crystal; case; theory; remark; result
aqueous ligand exchange reaction [WO2(C2H3O2)(OH)3]²⁻ + C2H4O2 → [WO2(C2H3O2)2(OH)2]²⁻ + H2O; ligand, in any protonation state: acetate; PBE0-D3(BJ)/SMD//B3LYP-D4 with no outer waters; not checked against measurements, and ωB97M-V/SMD's mean absolute error on binding constants is 8.1 log units; log_10 K (25 °C) 3.6
aqueous ligand exchange reaction [TiO(OH)4]²⁻ + C4H6O6 → [Ti(C4H3O6)(OH)3(H2O)]²⁻ + H2O; ligand, in any protonation state: L-tartrate; r²SCAN-D4/SMD//B3LYP-D4 with no outer waters; not checked against measurements, and ωB97M-V/SMD's mean absolute error on binding constants is 8.1 log units; log_10 K (25 °C) 26.1
aqueous-phase conversion of [BF(OH)3]⁻ to [BF2(OH)2]⁻ by HF with release of H2O; -; ωB97M-V/C-PCM//B3LYP-D4 with no outer waters; not checked against measurements, and ωB97M-V/SMD's mean absolute error on binding constants is 8.1 log units; log_10 K (25 °C) 9.6
aqueous equilibrium [VO(OH)3] + Cl⁻ + H2O + H⁺ ⇌ [VO2Cl(H2O)3]; -; PBE0-D3(BJ)/SMD//B3LYP-D4 with 12 explicit outer waters; not checked against measurements, and ωB97M-V/SMD's mean absolute error on binding constants is 1.8 log units; log_10 K (25 °C) -7.5
aqueous ligand exchange reaction [TiO(OH)4]²⁻ + H3PO4 → [Ti(PO4)(OH)3(H2O)]²⁻ + H2O; ligand, in any protonation state: phosphate; PBE0-D3(BJ)/SMD//B3LYP-D4 with 12 explicit outer waters; not checked against measurements, and ωB97M-V/SMD's mean absolute error on binding constants is 1.8 log units; log_10 K (25 °C) 11.3
the aqueous equilibrium [Ti(OH)4(H2O)2] + CH2O2 ⇌ [TiO(CHO2)(OH)(H2O)3] + H2O; ligand, in any protonation state: formate; r²SCAN-D4/SMD//B3LYP-D4 with no outer waters; not checked against measurements, and ωB97M-V/SMD's mean absolute error on binding constants is 8.1 log units; log_10 K (25 °C) 2.6
reaction [Zr(OH)2(H2O)6]²⁺ + H3PO4 ⇌ [Zr(H2PO4)(OH)(H2O)6]²⁺ + H2O in aqueous solution; ligand, in any protonation state: phosphate; r²SCAN-D4/SMD//B3LYP-D4 with 12 explicit outer waters; not checked against measurements, and ωB97M-V/SMD's mean absolute error on binding constants is 1.8 log units; log_10 K (25 °C) 1.4
substitution step from [Mo(OH)4(H2O)2] + HF to [MoF(OH)3(H2O)2] + H2O in water; -; LC-ωPBE-D3(BJ)/SMD//B3LYP-D4 with no outer waters; not checked against measurements, and ωB97M-V/SMD's mean absolute error on binding constants is 8.1 log units; log_10 K (25 °C) 9.1
the aqueous equilibrium [SiO2F2]²⁻ + HF + H2O ⇌ [SiF3(OH)3]²⁻; -; LC-ωPBE-D3(BJ)/SMD//B3LYP-D4 with no outer waters; not checked against measurements, and ωB97M-V/SMD's mean absolute error on binding constants is 8.1 log units; log_10 K (25 °C) 10.9
[WO(OH)3(H2O)2](aq) + H⁺(aq) + Cl⁻(aq) = [WOCl(OH)2(H2O)2](aq) + H2O; -; PBE0-D3(BJ)/SMD//B3LYP-D4 with no outer waters and a literature proton hydration energy; not checked against measurements, and ωB97M-V/SMD's mean absolute error on binding constants is 8.1 log units; log_10 K (25 °C) 11.4
ligand exchange [Ti(OH)4(H2O)2] + C2H5NO2 → [Ti(C2H4NO2)(OH)3(H2O)] + 2 H2O in water; ligand, in any protonation state: glycinate; ωB97M-V/C-PCM//B3LYP-D4 with no outer waters; not checked against measurements, and ωB97M-V/SMD's mean absolute error on binding constants is 8.1 log units; log_10 K (25 °C) 11.4
substitution step from [Ge(OH)4] + C6H6O2 to [Ge(C6H4O2)(OH)2(H2O)] + H2O in water; ligand, in any protonation state: catecholate; ωB97M-V/SMD//B3LYP-D4 with no outer waters; not checked against measurements, and ωB97M-V/SMD's mean absolute error on binding constants is 8.1 log units; "log_10 K (25 °C) -1.8; standard Gibbs free energy of reaction at 25 °C 10.5 kJ mol⁻¹"
formation of [Ta(H2PO2)(OH)4(H2O)] from [TaO(OH)3(H2O)2], H2PO2⁻ and H⁺ in aqueous solution with release of H2O; ligand, in any protonation state: hypophosphite; ωB97M-V/SMD//B3LYP-D4 with no outer waters and a literature proton hydration energy; not checked against measurements, and ωB97M-V/SMD's mean absolute error on binding constants is 8.1 log units; "log_10 K (25 °C) 9.8; standard Gibbs free energy of reaction at 25 °C -56.1 kJ mol⁻¹"
addition of neutral H2O2 to [ReO2(O2)(OH)(H2O)] yielding [ReO3(HO2)(H2O2)(H2O)] in aqueous medium; ligand, in any protonation state: peroxide; ωB97M-V/C-PCM//B3LYP-D4 with no outer waters; not checked against measurements, and ωB97M-V/SMD's mean absolute error on binding constants is 8.1 log units; log_10 K (25 °C) -4.3
addition of neutral H2O2 to [Ge(OH)4] yielding [Ge(HO2)(OH)3(H2O)] in aqueous medium; ligand, in any protonation state: peroxide; r²SCAN-D4/SMD//B3LYP-D4 with 12 explicit outer waters; not checked against measurements, and ωB97M-V/SMD's mean absolute error on binding constants is 1.8 log units; log_10 K (25 °C) -1.4
substitution step from [Si(C2H4NO2)(OH)3] + C2H5NO2 to [Si(C2H4NO2)2(OH)2] + H2O in water; ligand, in any protonation state: glycinate; LC-ωPBE-D3(BJ)/SMD//B3LYP-D4 with no outer waters; not checked against measurements, and ωB97M-V/SMD's mean absolute error on binding constants is 8.1 log units; log_10 K (25 °C) 2.4
aqueous equilibrium [MoO(OH)4]⁻ + Cl⁻ + H⁺ ⇌ [MoOCl(OH)3(H2O)]⁻; -; PBE0-D3(BJ)/SMD//B3LYP-D4 with no outer waters and a literature proton hydration energy; not checked against measurements, and ωB97M-V/SMD's mean absolute error on binding constants is 8.1 log units; log_10 K (25 °C) 9.0
aqueous equilibrium [GeCl3(OH)2]⁻ + Cl⁻ + H⁺ ⇌ [GeCl4(OH)(H2O)]⁻; -; ωB97M-V/C-PCM//B3LYP-D4 with no outer waters and a literature proton hydration energy; not checked against measurements, and ωB97M-V/SMD's mean absolute error on binding constants is 8.1 log units; log_10 K (25 °C) -6.5
reaction of [Hf(OH)6]²⁻ with C2H2O4 in water to give [Hf(C2O4)(OH)4]²⁻ plus 2 H2O; ligand, in any protonation state: oxalate; r²SCAN-D4/SMD//B3LYP-D4 with no outer waters; not checked against measurements, and ωB97M-V/SMD's mean absolute error on binding constants is 8.1 log units; log_10 K (25 °C) 26.6
addition of neutral HF to [MoO(OH)3(H2O)] yielding [MoOF(OH)2(H2O)2] in aqueous medium; -; ωB97M-V/SMD//B3LYP-D4 with 12 explicit outer waters; not checked against measurements, and ωB97M-V/SMD's mean absolute error on binding constants is 1.8 log units; "log_10 K (25 °C) 5.7; standard Gibbs free energy of reaction at 25 °C -32.8 kJ mol⁻¹"
ligand exchange [Sn(OH)4(H2O)2] + C2H8O7P2 → [Sn(C2H6O7P2)(OH)2(H2O)2] + 2 H2O in water; ligand, in any protonation state: 1-hydroxyethane-1,1-diphosphonate; r²SCAN-D4/SMD//B3LYP-D4 with no outer waters; not checked against measurements, and ωB97M-V/SMD's mean absolute error on binding constants is 8.1 log units; log_10 K (25 °C) 15.0
ligand exchange [Ti(C6H4O2)(OH)2(H2O)2] + C6H6O2 → [Ti(C6H4O2)2(H2O)2] + 2 H2O in water; ligand, in any protonation state: catecholate; LC-ωPBE-D3(BJ)/SMD//B3LYP-D4 with no outer waters; not checked against measurements, and ωB97M-V/SMD's mean absolute error on binding constants is 8.1 log units; log_10 K (25 °C) 2.1
aqueous ligand exchange reaction [MoO4]²⁻ + C2H5NO2 → [MoO3(C2H3NO2)]²⁻ + H2O; ligand, in any protonation state: acetohydroxamate; r²SCAN-D4/SMD//B3LYP-D4 with no outer waters; not checked against measurements, and ωB97M-V/SMD's mean absolute error on binding constants is 8.1 log units; log_10 K (25 °C) 1.1
ligand-exchange reaction [VO2(H2O)4]⁺ + C6H8O7 → [VO(C6H7O7)(OH)(H2O)]⁺ + 3 H2O in aqueous solution; ligand, in any protonation state: citrate; ωB97M-V/SMD//B3LYP-D4 with no outer waters; not checked against measurements, and ωB97M-V/SMD's mean absolute error on binding constants is 8.1 log units; "log_10 K (25 °C) 3.5; standard Gibbs free energy of reaction at 25 °C -19.7 kJ mol⁻¹"